gaseous W(OH)4 (name: tetrahydroxotungsten) was studied in ωB97X-D3(BJ), where its q_Hirshfeld(W) equals 0.53 e and its Hirshfeld (stockholder) charge on each hydroxo group equals -0.13 e.